Relaxed structures from a DFT study of In on Hf's site near the interface of amorphous HfO2 on amorphous InGa3Zn2O8

They can include metastable forms and reference structures, such as a clean host or a free molecule. Learned potentials proposed many of the starting structures, and made any amorphous part.

A periodic cell (Ga30Hf39In11O160Zn20, net moment 1 μB), relaxed in HSE06:
260
Lattice="11 0 0 0 11 0 0 0 25.96" pbc="T T T"
O 6.221 8.456 0.028
Ga 0.845 4.87 0.156
O 0.625 1.359 0.398
Ga 1.78 9.385 0.558
O 4.277 0.003 0.666
O 4.484 5.768 0.746
O 10.255 5.865 0.931
O 0.445 8.133 0.861
O 3.406 8.475 0.918
Zn 4.76 1.904 0.98
In 9.749 2.45 1.095
O 7.715 9.984 1.293
Zn 7.29 0.866 1.683
O 1.801 5.528 1.652
O 7.164 5.858 1.695
Zn 7.058 7.979 1.763
In 9.779 9.811 1.819
O 1.04 10.392 1.958
Ga 1.398 1.301 2.143
O 6.209 2.627 2.137
Zn 5.682 4.59 2.06
Ga 4.481 9.777 2.087
O 3.146 2.037 2.185
Ga 0.49 6.787 2.255
O 8.986 7.788 2.348
O 0.587 3.035 2.401
O 9.346 0.867 2.469
O 8.905 3.742 2.541
Ga 8.879 5.631 2.516
In 3.446 6.768 2.454
Zn 2.594 3.854 2.69
O 5.198 8.076 2.864
O 5.765 0.051 2.969
O 1.704 7.853 3.146
O 4.208 4.901 3.368
O 10.576 5.806 3.541
O 3.336 10.169 3.482
Zn 7.542 2.897 3.594
Zn 4.046 1.015 3.694
Ga 1.503 9.659 3.728
Ga 0.136 4.079 3.883
O 10.283 9.635 3.973
O 1.161 0.751 4.092
O 8.168 6.048 4.287
Ga 6.73 10.628 4.445
In 10.074 0.783 4.497
In 9.032 7.954 4.485
O 1.87 4.284 4.569
Ga 5.431 7.856 4.709
O 7.075 8.867 4.683
O 8.014 0.922 4.942
O 3.463 6.885 4.872
O 10.23 2.953 5.022
O 6.608 3.553 5.093
Ga 3.445 5.04 5.157
O 3.68 1.956 5.275
Ga 7.209 5.187 5.542
O 1.6 9.294 5.587
O 5.882 6.42 5.724
O 5.847 0.196 5.96
In 1.907 1.229 6.016
Ga 2.744 8.01 6.107
Zn 5.065 2.896 6.159
O 4.557 8.659 6.348
O 9.713 7.886 6.444
O 10.792 0.309 6.567
Ga 7.416 1.051 6.744
Zn 10.994 9.308 6.678
Ga 10.449 3.373 6.786
O 4.068 4.52 6.84
Ga 4.731 10.344 7.108
O 1.057 2.628 7.304
O 10.534 5.122 7.261
O 7.944 5.17 7.257
Zn 5.624 7.199 7.428
O 3.026 10.989 7.388
O 6.306 2.279 7.557
O 9.089 2.307 7.559
Ga 9.131 6.584 7.6
O 2.06 7.378 7.688
O 8.286 10.732 7.778
Ga 9.882 0.632 8.187
Zn 0.936 5.851 8.231
O 7.386 7.607 8.231
In 7.688 3.572 8.624
O 5.77 10.353 8.609
O 0.419 9.753 8.655
Ga 4.204 4.624 8.774
Ga 7.444 9.377 8.846
O 4.551 6.623 8.948
Ga 2.195 10.306 8.889
Zn 1.771 2.614 9.015
Zn 5.459 1.492 9.182
O 3.772 2.825 9.156
O 10.213 6.865 9.19
Ga 2.835 7.357 9.427
O 6.027 4.595 9.542
O 2.363 5.413 9.567
O 3.451 9.142 9.565
O 1.937 0.738 9.967
O 9.881 0.962 10.018
Ga 10.73 8.654 10.009
O 7.163 2.035 10.059
O 8.951 9.288 10.101
In 6.377 6.59 10.172
O 8.866 4.147 10.396
O 6.43 8.78 10.488
O 1.347 7.781 10.597
O 1.08 3.104 10.737
Ga 9.578 5.839 10.656
Ga 4.865 9.823 10.666
O 4.831 0.642 10.789
Ga 8.293 0.943 11.008
Zn 0.453 0.414 11.121
In 3.296 1.918 11.203
O 8.182 6.837 11.159
Ga 1.803 4.751 11.355
Zn 7.236 3.513 11.452
O 3.498 3.955 11.649
O 10.979 5.294 11.691
Ga 7.98 8.798 11.665
O 0.091 9.557 11.841
O 5.319 6.502 11.999
In 10.271 3.13 12.071
O 7.715 10.683 12.196
O 4.498 9.221 12.359
O 8.302 2.149 12.475
Ga 1.165 7.989 12.488
Ga 4.507 5.021 12.631
O 10.952 1.26 12.8
O 6.221 4.268 12.841
O 2.18 6.263 12.793
O 2.797 0.872 12.912
Zn 5.773 8.04 13.247
O 1.257 3.654 13.34
O 10.64 7.358 13.401
O 7.669 8.239 13.356
Zn 10.382 10.377 13.463
Zn 3.479 10.155 13.612
O 9.697 4.204 13.827
Hf 0.278 5.477 13.884
O 2.122 8.581 14.05
Hf 7.422 0.83 14.091
Hf 1.549 1.858 14.117
O 4.249 5.221 14.419
Zn 8.951 7.42 14.547
O 5.717 2.036 14.621
O 8.943 10.706 14.72
Hf 3.204 6.929 14.76
O 4.953 7.94 14.99
O 0.569 10.812 15.029
In 5.75 4.022 15.163
O 8.465 2.145 15.345
O 6.135 10.635 15.253
O 1.667 5.684 15.378
O 3.01 2.397 15.483
O 3.326 10.56 15.507
O 10.09 5.948 15.616
O 7.367 5.16 15.701
O 0.403 2.194 15.765
Hf 9.088 4.12 15.837
Hf 9.944 0.864 16.108
Hf 4.606 1.001 16.07
O 7.997 7.964 16.141
Hf 1.579 9.466 16.166
Hf 6.192 8.874 16.453
O 2.739 7.7 16.619
O 0.021 8.105 16.715
Hf 1.832 2.996 17.14
O 10.954 4.121 17.064
Hf 0.675 6.188 17.092
O 5.425 4.053 17.2
O 10.15 10.384 17.481
O 5.929 1.221 17.588
O 5.53 7.203 17.589
Hf 9.152 8.504 17.746
O 8.46 4.258 17.782
O 9.53 1.823 17.886
O 3.499 1.893 17.874
Hf 6.847 5.589 17.868
O 4.96 9.709 17.936
O 7.51 9.718 17.905
O 2.161 10.122 17.884
O 2.175 4.837 18.006
Hf 3.72 8.069 18.456
O 1.061 1.8 18.555
O 8.277 6.856 18.69
Hf 5.268 2.831 18.825
Hf 10.085 3.641 18.921
O 10.777 5.765 18.933
O 1.692 7.516 19.004
Hf 10.08 0.407 19.248
Hf 6.408 10.952 19.208
Hf 2.679 0.519 19.303
O 10.161 8.454 19.55
O 6.191 4.697 19.568
O 3.869 6.415 19.661
O 6.914 2.072 19.797
Hf 1.798 5.622 19.925
O 4.621 0.941 19.98
O 3.275 9.414 20.09
O 8.367 10.808 20.108
O 0.794 10.79 20.165
O 0.764 3.899 20.338
O 8.925 4.53 20.337
O 9.915 2.064 20.436
O 4.179 3.459 20.452
Hf 9.474 6.529 20.46
Hf 0.989 8.781 20.51
O 6.138 9.773 20.916
O 2.373 1.592 21.132
Hf 7.526 3.343 21.235
Hf 4.736 5.338 21.223
O 0.418 6.808 21.277
O 8.06 7.715 21.334
Hf 0.577 2.279 21.523
O 2.665 5.631 21.756
Hf 8.095 9.661 21.8
Hf 4.378 9.077 21.869
O 10.263 9.495 21.933
Hf 4.2 2.026 22.011
O 5.279 7.214 22.013
O 6.617 4.955 22.068
O 2.283 8.468 22.153
O 6.204 2.185 22.5
O 9.129 5.792 22.544
O 4.247 10.988 22.538
O 8.667 2.843 22.866
O 4.215 3.988 22.917
Hf 7.223 6.736 22.972
O 0.49 3.467 23.122
Hf 1.624 6.799 23.077
O 0.426 0.949 23.24
O 7.114 8.781 23.456
O 8.66 10.776 23.487
Hf 10.652 10.169 23.736
Hf 9.678 4.34 23.798
O 3.164 1.726 24.028
O 0.338 8.234 23.983
O 4.242 8.943 24.021
Hf 7.095 2.256 24.387
O 3.076 6.377 24.424
O 0.285 5.811 24.497
O 5.761 6.006 24.487
Hf 3.926 10.879 24.567
O 6.079 0.357 24.709
Hf 1.269 2.183 24.676
Hf 4.125 4.513 24.793
O 8.381 6.796 24.791
O 8.029 4.008 24.976
O 1.919 10.334 24.974
Hf 7.486 9.968 25.128
O 5.42 3.048 25.41
Hf 10.171 7.38 25.384
Hf 4.599 7.485 25.367
O 10.658 3.509 25.512
O 2.315 3.837 25.472
O 9.597 9.454 25.491
Zn 7.22 5.533 25.786
O 8.21 1.379 25.887

A periodic cell (Ga30Hf39In11O160Zn20, charge +1), relaxed in HSE06:
260
Lattice="11 0 0 0 11 0 0 0 25.96" pbc="T T T"
O 6.297 8.376 0.003
Ga 0.848 4.846 0.193
O 0.614 1.332 0.387
Ga 1.799 9.339 0.563
O 4.504 5.742 0.726
O 4.286 10.984 0.66
O 0.554 8.01 0.799
O 3.448 8.458 0.91
Zn 4.741 1.892 0.99
O 10.251 5.83 0.957
In 9.718 2.431 1.097
O 7.681 9.963 1.32
Zn 7.259 0.85 1.711
O 1.816 5.492 1.68
O 7.177 5.855 1.707
Zn 7.07 7.959 1.789
In 9.757 9.82 1.845
O 1.002 10.346 1.938
Ga 1.379 1.281 2.138
O 6.197 2.614 2.144
Zn 5.697 4.579 2.092
Ga 4.488 9.77 2.095
O 3.131 2.017 2.185
Ga 0.497 6.759 2.269
O 9.029 7.794 2.337
O 0.569 3.014 2.397
In 3.451 6.763 2.447
O 9.322 0.858 2.476
O 8.876 3.709 2.55
Ga 8.888 5.591 2.529
Zn 2.61 3.835 2.703
O 5.206 8.072 2.863
O 5.753 0.046 2.999
O 1.701 7.842 3.147
O 4.216 4.913 3.372
O 3.314 10.163 3.459
Zn 7.533 2.857 3.625
O 10.58 5.777 3.553
Zn 4.025 1.001 3.702
Ga 1.488 9.647 3.727
Ga 0.158 4.057 3.892
O 10.278 9.64 3.991
O 1.154 0.739 4.074
O 8.17 6.05 4.284
In 10.071 0.788 4.504
In 9.037 7.951 4.487
Ga 6.731 10.638 4.478
O 1.891 4.263 4.571
Ga 5.431 7.865 4.71
O 7.081 8.873 4.681
O 8.009 0.957 4.942
O 3.462 6.903 4.886
O 10.243 2.95 5.038
O 6.597 3.557 5.106
Ga 3.448 5.06 5.161
O 3.678 1.924 5.295
Ga 7.212 5.189 5.545
O 1.61 9.308 5.587
O 5.885 6.424 5.715
O 5.876 0.217 6.001
In 1.892 1.215 6.019
Ga 2.756 8.03 6.13
Zn 5.05 2.899 6.168
O 4.57 8.688 6.345
O 9.726 7.888 6.443
O 10.787 0.311 6.556
Zn 0.005 9.31 6.677
Ga 7.444 1.105 6.763
Ga 10.449 3.383 6.803
O 4.056 4.52 6.836
Ga 4.732 10.371 7.121
O 1.042 2.604 7.325
O 10.546 5.127 7.291
O 7.951 5.182 7.26
Zn 5.658 7.224 7.41
O 3.023 10.994 7.402
O 6.306 2.317 7.58
O 9.076 2.315 7.564
Ga 9.135 6.596 7.605
O 2.049 7.43 7.714
O 8.287 10.76 7.795
Ga 9.905 0.637 8.192
O 7.401 7.638 8.225
Zn 0.938 5.885 8.259
O 5.751 10.391 8.647
In 7.693 3.608 8.663
O 0.413 9.801 8.661
Ga 4.208 4.669 8.765
Ga 7.461 9.4 8.844
O 4.548 6.655 8.887
Ga 2.198 10.33 8.911
Zn 1.784 2.631 9.023
Zn 5.461 1.568 9.192
O 3.787 2.862 9.162
O 10.202 6.887 9.201
O 6.018 4.636 9.542
Ga 2.856 7.38 9.45
O 2.376 5.455 9.586
O 3.451 9.171 9.61
O 1.972 0.77 9.988
O 9.91 0.99 10.02
Ga 10.738 8.675 10
O 7.179 2.044 10.084
O 8.966 9.308 10.109
In 6.327 6.632 10.185
O 8.879 4.152 10.419
O 6.448 8.824 10.474
O 1.341 7.82 10.604
Ga 4.903 9.898 10.603
Ga 9.56 5.861 10.664
O 4.845 0.721 10.795
O 1.135 3.141 10.758
Ga 8.324 0.933 11.004
Zn 0.485 0.445 11.129
In 3.311 2.016 11.228
O 8.152 6.855 11.167
Ga 1.843 4.805 11.397
Zn 7.243 3.477 11.541
O 3.541 4.045 11.677
O 10.977 5.326 11.684
Ga 7.976 8.81 11.659
O 5.035 6.731 11.828
O 0.101 9.604 11.856
In 10.284 3.159 12.03
O 7.746 10.67 12.201
O 4.625 9.474 12.388
O 8.367 2.105 12.486
Ga 4.727 5.092 12.53
Ga 1.136 8.046 12.495
O 10.983 1.299 12.807
O 2.099 6.337 12.833
O 2.809 0.953 12.931
O 6.276 4.241 12.895
Zn 5.68 8.052 13.146
O 1.274 3.73 13.322
O 7.587 8.202 13.338
O 10.596 7.416 13.406
Zn 10.399 10.425 13.472
Zn 3.452 10.235 13.611
O 9.704 4.215 13.811
Hf 0.254 5.526 13.868
O 2.147 8.638 14.045
Hf 7.433 0.843 14.076
Hf 1.541 1.949 14.095
O 4.295 5.281 14.335
Zn 8.929 7.438 14.524
O 5.727 1.991 14.617
Hf 3.182 6.883 14.707
O 8.948 10.708 14.725
In 5.822 4.028 14.992
O 4.956 7.96 14.951
O 0.566 10.81 15.071
O 8.47 2.151 15.344
O 6.157 10.626 15.274
O 1.659 5.67 15.367
O 2.991 2.43 15.498
O 3.371 10.581 15.525
O 10.092 5.974 15.618
O 0.384 2.218 15.745
O 7.394 5.188 15.675
Hf 9.105 4.131 15.807
Hf 4.597 1.066 16.042
Hf 9.944 0.868 16.109
O 8.001 8.019 16.111
Hf 1.623 9.46 16.129
Hf 6.209 8.893 16.388
O 2.719 7.663 16.597
O 0.033 8.137 16.718
Hf 1.813 3.004 17.14
O 5.484 3.945 17.093
O 10.947 4.128 17.062
Hf 0.685 6.209 17.081
O 5.481 7.178 17.484
O 10.104 10.396 17.508
O 5.867 1.129 17.62
O 8.444 4.252 17.749
Hf 9.167 8.513 17.743
Hf 6.826 5.548 17.794
O 9.517 1.832 17.897
O 3.482 1.919 17.896
O 7.499 9.704 17.935
O 2.278 10.076 17.87
O 2.163 4.843 18.01
O 5.046 9.585 18.049
O 1.038 1.763 18.529
Hf 3.649 8.054 18.457
O 8.229 6.847 18.638
Hf 5.255 2.828 18.806
Hf 10.058 3.642 18.902
O 10.741 5.771 18.907
O 1.646 7.514 19
Hf 10.07 0.422 19.265
Hf 2.655 0.516 19.314
Hf 6.415 10.939 19.28
O 6.088 4.729 19.475
O 10.128 8.434 19.557
O 3.836 6.424 19.653
O 6.901 2.063 19.788
Hf 1.766 5.62 19.925
O 4.603 0.911 19.994
O 3.244 9.39 20.11
O 0.787 10.758 20.128
O 8.369 10.805 20.147
O 0.717 3.903 20.318
O 8.838 4.522 20.264
O 4.176 3.43 20.443
Hf 9.458 6.504 20.438
O 9.874 2.078 20.466
Hf 0.964 8.765 20.544
O 6.152 9.769 20.987
O 2.331 1.615 21.129
Hf 4.724 5.311 21.195
Hf 7.566 3.267 21.279
O 0.401 6.785 21.273
O 8.051 7.689 21.308
Hf 0.539 2.316 21.563
O 2.65 5.599 21.742
Hf 8.125 9.627 21.832
Hf 4.357 9.048 21.878
O 10.29 9.49 21.941
Hf 4.177 2.007 22.015
O 6.614 4.901 22.006
O 5.288 7.183 22.005
O 2.27 8.432 22.174
O 9.126 5.708 22.436
O 6.198 2.143 22.495
O 4.189 10.963 22.527
O 8.656 2.846 22.932
O 4.214 3.969 22.906
Hf 7.227 6.675 22.935
O 0.443 3.492 23.15
Hf 1.616 6.754 23.089
O 0.42 0.942 23.244
O 7.242 8.686 23.509
O 8.685 10.748 23.511
Hf 10.676 10.149 23.765
Hf 9.613 4.401 23.899
O 3.142 1.71 24.029
O 0.298 8.189 23.964
O 4.281 8.926 24.018
Hf 7.077 2.198 24.404
O 3.101 6.363 24.405
O 0.301 5.787 24.525
O 5.788 5.967 24.464
Hf 3.906 10.859 24.564
O 6.061 0.302 24.672
Hf 1.246 2.192 24.681
O 8.505 6.485 24.695
Hf 4.123 4.487 24.791
O 1.905 10.274 24.962
O 8.009 3.901 25.086
Hf 7.494 9.963 25.16
O 5.396 3 25.398
Hf 10.178 7.353 25.408
Hf 4.634 7.458 25.36
O 10.649 3.496 25.539
O 2.313 3.827 25.475
O 9.601 9.4 25.53
Zn 7.189 5.474 25.807
O 8.183 1.272 25.886
